(101)-oriented alpha-cristobalite SiO2 with 4.9 Q3 Si-OH surface sites per nm², band of the Si-O stretch of OH bonded to Si (mixed with the motion of the slab's own bonds; 3 modes per cell) at the reacting site after the step O-HfCl3* + O → O-HfOCl2* + Cl (earlier: HfCl4 binds at O-H and loses Cl as HCl), 1.6 nm² cell | DFT-PBEsol (remark: the product may have lower forms) | average interatomic distance in the bonds that stretch: 1.621 angstrom
GaAs, complex formed by gallium on the arsenic site and gallium-site boron (Ga(As)–B(Ga)), charge -1, spin 1/2, about Cs symmetry, nucleus: Ga with 3 As at 2.46 to 2.52 Å and 1 Ga at 2.52 Å, 2.52 Å from the atom with the most spin, mean of 2 alike | r²SCAN on HSE06 geometries | site spin magnetisation (Voronoi-cell integration): 0.139 electrons